With rev-vdW-DF2, we obtain for the band of the rock of CH3 bonded to Si (mixed with the antisymmetric Si-C stretch of CH3 bonded to Si; the 2nd highest in wavenumber of 3 such; 2 modes per cell) at the reacting site after the step O-H* + SiMe3(NMe2) → O-SiMe3* + HNMe2 on hydroxylated w-ZnO(0001) with a bridging OH density of 5.6 nm⁻² (1.1 nm² surface cell) (remark: such values missed their lab check in r2SCAN+rVV10; the slab has an unscreened polarization field; the product may have lower forms) a harmonic wavenumber (intensity-weighted mean) of 728 cm-1.
Calculations on the band of the Si-H stretch of SiH bonded to three Si (one mode per cell) at the reacting site after the step Si2H6(g) → Si2H5* + H* (at two bonded surface atoms (bare Si and bare Si)) on Si(110) with adsorbed H covering the rest of the surface (1.3 nm² surface cell) with r²SCAN+rVV10 (remark: the product may have lower forms) yield a harmonic wavenumber of 2141 cm-1, an anharmonic wavenumber (Morse estimate) of 2062 cm-1 and a harmonic wavenumber with D in place of H of 1540 cm-1.
With rev-vdW-DF2, we obtain for the band of the rock of NH2 bonded to Si (one mode per cell) at the reacting site after the step N-H* + SiMe2(NMe2)2 → N-SiMe2(NMe2)* + HNMe2 on β-Si3N4(0001) with 6.0 NH2 and 6.0 NH per nm² (1.5 nm² cell) (remark: such values missed their lab check in r2SCAN+rVV10; the product may have lower forms) a harmonic wavenumber of 887 cm-1.
Calculations on a F–O defect pair (F_i–O_i) in zinc-blende Si0.5Ge0.5 (F-43m) (an ordered alloy, charge -1, Cs symmetry, local vibrational mode: the 4th highest of 7 found about its light atoms, mostly of atoms other than the defect's O and F) with r2SCAN meta-GGA (remark: the defect has a further local mode, which wasn't calculated) yield a harmonic wavenumber of 446 cm-1 and a harmonic wavenumber (³⁰Si in place of ²⁸Si at a Si 1.63 Å from the defect's O) of 435 cm-1.
Calculations on the band of the rock of CH3 bonded to Si (mixed with the bend of OH bonded to two Al; the highest in wavenumber of 3 such; 3 modes per cell) at the reacting site after the step O-H* + SiMe3Cl → O-SiMe3* + HCl on hydroxyl-covered (0001) face of alpha-Al2O3 with 15.3 bridged OH groups/nm² (1.4 nm² surface cell) with rev-vdW-DF2 (remark: such values missed their lab check in r2SCAN+rVV10; the product may have lower forms) yield a harmonic wavenumber (intensity-weighted mean) of 817 cm-1.
Calculations on a gain peak (mostly the antisymmetric C-H stretch of CH3 bonded to N) in the infrared difference spectrum (after less before, reacting groups only, field normal to the surface, 20 cm-1 line width) of the step O-H* + Hf(NEtMe)4 → O-Hf(NEtMe)3* + HNEtMe on Ge(100)-(2×1) with coadsorbed OH and H (one pair per dimer, all OH along one edge of the dimer row) (1.3 nm² surface cell) with r²SCAN+rVV10 (remark: the product may have lower forms) yield a harmonic wavenumber of 2986 cm-1.
With rev-vdW-DF2, we obtain for the band of the Al-N stretch of NH2 bonded to Al (mixed with the motion of the slab's own bonds; the higher in wavenumber of 2 such; one mode per cell) on AlN(0001) slab with its topmost Al atoms present as 75% Al–NH2 and 25% Al–NH3 (1.0 nm² surface cell) (remark: the slab has an unscreened polarization field; less sure, as it couples to atoms that were held) a harmonic wavenumber of 716 cm-1.
With ωB97X-D3(BJ), we obtain for gaseous S2F2⁻ (doublet, anion of: disulfur difluoride) a harmonic wavenumber (mode 1 of 6 in ascending order) of 76 cm-1, a harmonic wavenumber (mode 2 of 6 in ascending order) of 108 cm-1, a harmonic wavenumber (mode 3 of 6 in ascending order) of 262 cm-1, a harmonic wavenumber (mode 4 of 6 in ascending order) of 280 cm-1, a harmonic wavenumber (mode 5 of 6 in ascending order) of 571 cm-1 and a harmonic wavenumber (mode 6 of 6 in ascending order) of 586 cm-1.
With DFT (PBEsol), we obtain for the band of the O-H stretch of OH bonded to Si (one mode per cell) at the reacting site after the step O-H* + Hf(OMe)4 → O-Hf(OMe)3* + MeOH on α-cristobalite SiO2(101) with 4.9 single silanols per nm² (1.6 nm² cell) (remark: such values missed their lab check in r2SCAN+rVV10; the product may have lower forms) a harmonic wavenumber of 3705 cm-1.
With rev-vdW-DF2, we obtain for the band of the bend of SiH bonded to three C (2 modes per cell) at the reacting site before the step SiH2(g) + H* → SiH3* (at a surface Si atom at a step's edge; with very narrow terraces) on H-terminated 4H-SiC(000-1) with bilayer steps (2.6 nm² surface cell) (remark: less sure, as it couples to atoms that were held) a harmonic wavenumber (intensity-weighted mean) of 785 cm-1.
Calculations on a vacancy–H defect pair (V_Zr–H_i) in ordered Hf0.5Zr0.5O2 (Pc) (polar orthorhombic phase, Hf and Zr in alternate (001) planes, charge -1, C1 symmetry, local vibrational mode: the 3rd highest of 3, mainly a stretch of O-O) with r2SCAN meta-GGA (remark: its lab check passed, but had no case like this) yield a harmonic wavenumber of 854 cm-1, a harmonic wavenumber (¹⁸O in place of ¹⁶O at the defect's O) of 829 cm-1 and a harmonic wavenumber (¹⁸O in place of ¹⁶O at an O 1.48 Å from the defect's O) of 832 cm-1.
Calculations on a vacancy of O next to interstitial H in rutile SnO2 (P42/mnm) (charge +1, C2v symmetry, local vibrational mode: the 3rd highest of 3) with RPBE at r²SCAN's lattice (remark: the H fills the vacancy; may lie within the host's longitudinal optical band) yield a harmonic wavenumber of 763 cm-1.
Calculations on a C–H defect pair (C_O–H_i) in beta-Ga2O3 (charge +3, at a 3-fold site of O, C1 but nearly Cs symmetry, local vibrational mode: the 2nd highest of 5, a bend or wag of H across its bond to C) with HSE06 at r²SCAN's lattice yield a harmonic wavenumber of 1370 cm-1.
With HSE06 at r²SCAN's lattice, we obtain for Y-site Si (Si_Y) in cubic Y2O3 (Ia-3) (charge -1, C1 symmetry, local vibrational mode: the 2nd highest of 3, mainly a stretch of O-Si) (remark: its lab check passed, but had no case like this) a harmonic wavenumber of 765 cm-1.
Calculations on antisite N on the Ga sublattice (N_Ga) in wurtzite GaN (charge +2, Cs symmetry, local vibrational mode: the highest of 7, mainly a stretch of N-N) with HSE06 at r²SCAN's lattice yield a harmonic wavenumber of 1275 cm-1.
Calculations on gaseous VOF⁺ (doublet, cation of: fluorooxovanadium) with ωB97X-D3(BJ) yield a harmonic wavenumber (mode 1 of 3 in ascending order) of 262 cm-1, a harmonic wavenumber (mode 2 of 3 in ascending order) of 826 cm-1 and a harmonic wavenumber (mode 3 of 3 in ascending order) of 1231 cm-1.
Calculations on gaseous RhCl2 (name: rhodium dichloride) with ωB97X-D3(BJ) yield a harmonic wavenumber (mode 1 of 4 in ascending order) of 69 cm-1, a harmonic wavenumber (mode 2 of 4 in ascending order) of 70 cm-1, a harmonic wavenumber (mode 3 of 4 in ascending order) of 352 cm-1 and a harmonic wavenumber (mode 4 of 4 in ascending order) of 436 cm-1.
Calculations on a vacancy–H defect pair (V_In–H_i) in indium gallium zinc oxide InGaZnO4 (P2/m) (Ga and Zn ordered in rows, charge -2, Cs symmetry, local vibrational mode: the 3rd highest of 3, a bend or wag of H across its bond to O) with r2SCAN meta-GGA yield a harmonic wavenumber of 829 cm-1 and a harmonic wavenumber (¹⁸O in place of ¹⁶O at an O 0.98 Å from the defect's H) of 825 cm-1.
With ωB97X-D3(BJ), we obtain for gaseous SiCl2Br (name: bromodichlorosilyl radical) a harmonic wavenumber (mode 1 of 6 in ascending order) of 136 cm-1, a harmonic wavenumber (mode 2 of 6 in ascending order) of 149 cm-1, a harmonic wavenumber (mode 3 of 6 in ascending order) of 221 cm-1, a harmonic wavenumber (mode 4 of 6 in ascending order) of 419 cm-1, a harmonic wavenumber (mode 5 of 6 in ascending order) of 556 cm-1 and a harmonic wavenumber (mode 6 of 6 in ascending order) of 598 cm-1.
Calculations on a C–Mo defect pair (C_O–Mo_In) in bixbyite In2O3 (charge +1, C1 symmetry, local vibrational mode: the only one, mainly a stretch of Mo-C) with r2SCAN meta-GGA (remark: its lab check passed, but had no case like this) yield a harmonic wavenumber of 995 cm-1 and a harmonic wavenumber (¹³C in place of ¹²C at the defect's C) of 960 cm-1.
With RPBE at r²SCAN's lattice, we obtain for an O–H defect pair (O_N–H_i) in Si2N2O (Cmc21) (charge 0, C1 symmetry, local vibrational mode: the highest of 2, mainly a stretch of Si-H) a harmonic wavenumber of 2360 cm-1.
With ωB97X-D3(BJ), we obtain for gaseous PO2H⁺ (doublet, cation of: hydridodioxophosphorus) a harmonic wavenumber (mode 1 of 6 in ascending order) of 300 cm-1, a harmonic wavenumber (mode 2 of 6 in ascending order) of 590 cm-1, a harmonic wavenumber (mode 3 of 6 in ascending order) of 852 cm-1, a harmonic wavenumber (mode 4 of 6 in ascending order) of 987 cm-1, a harmonic wavenumber (mode 5 of 6 in ascending order) of 1428 cm-1 and a harmonic wavenumber (mode 6 of 6 in ascending order) of 2471 cm-1.
With HSE06 at r²SCAN's lattice, we obtain for a F–H defect pair (F_O–H_i) in ferroelectric orthorhombic HfO2 (charge 0, at a 3-fold site of O, C1 symmetry, local vibrational mode: the highest of 3) a harmonic wavenumber of 1578 cm-1.